Simulation summary

crystal	symmetry	system	theory	result
CaCu2P2	P-3m1	-	DFT-PBEsol	ρ_0λ within the basal plane 8.871 10⁻¹⁶ Ω m²; ρ_0 × λ (∥ c) 17.84 10⁻¹⁶ Ω m²; Poisson's ratio from the Hill-averaged bulk and shear moduli 0.351; speed of sound (longitudinal, polycrystalline) 5.316 km s⁻¹; isotropic aggregate V_S 2.548 km s⁻¹; θ_D from elastic constants 333.0 K
BaIrSiO6	P312	-1% uniaxial strain along [11-20]	HSE03	cell volume per atom 13.7 Å³ per atom
Pb4CdS3Se2	I4mm	+0.75% biaxial strain in the (110) plane	DFT-PBEsol	elastic strain energy 1.292 meV per atom; mean in-plane stress σ_∥ (positive = tensile) 1.049 GPa
Cs4AuCuAs2	C2/m	at 6 GPa	DFT-PBEsol	minimum optical phonon frequency ω_min at the Γ point (imaginary modes negative) 57.59 1/cm
B2 ZnY	Pm-3m	-	DFT (LDA)	N(E) within ~0.2 eV of E_F 1.184 states/eV per atom; Fermi velocity averaged over the Fermi surface 2.725 10⁵ m/s
ZrCu5	P6/mmm	-	DFT-HSE06	computed E_gap 0.00 eV
Mg2HgZnTe4	I-42m	-	DFT-PBEsol	heat of formation -0.54 eV atom⁻¹
K2LiScI2Br4	I4/m	+1.5% biaxial strain in the (110) plane, other dimensions held	DD-r²SCANH	computed E_gap 5.51 eV
Cs3TeO4F	P-43m	-	DFT-HSE06	computed minimum direct energy gap 5.065 eV
HfZrNiS4	Cm	+2% biaxial strain in the (001) plane	HISS	cell volume per atom 19.6 Å³ per atom
AgInGa4TeS3Se4	Cm	-	DFT-HSE06	average nearest-neighbor distance around S (CN = 3) 2.416 Å; average nearest-neighbor distance around Te (CN = 3) 2.696 Å
Pt6Cd3Ag	Pm	-	PET-MAD-S 1.6 (machine-learned potential)	Hill-averaged shear modulus G_H 46.99 GPa; isotropic Young's modulus in the Voigt–Reuss–Hill (VRH) scheme 128.2 GPa; Γ-point frequency of the computational cell's topmost phonon branch 206.5 1/cm; mixing energy relative to Pt3Ag2 and Pt3Cd2 in the R-3m structure -6.237 meV per atom; Poisson's ratio from the Hill-averaged bulk and shear moduli 0.364; speed of sound (longitudinal, polycrystalline) 3.672 km s⁻¹
LiNaAlGaS4	I-4	-	PET-OMat-S (machine-learned potential)	cell volume per atom 22.1 Å³ per atom
Hg4CdSe2Te3	Imm2	-0.5% biaxial strain in the (010) plane	DFT-HSE06	cell volume per atom 32.6 Å³ per atom
PbCu2SiSe2Te2	C2	-	PET-MAD-S 1.6 (machine-learned potential)	cell volume per atom 26.1 Å³ per atom
VNbMoP3	R3	-0.8% biaxial strain in the (0001) plane	DFT-PBEsol	N(E) within ~0.2 eV of E_F 0.488 states/eV per atom; elastic strain energy 1.649 meV per atom; mean in-plane stress σ_∥ (positive = tensile) -2.255 GPa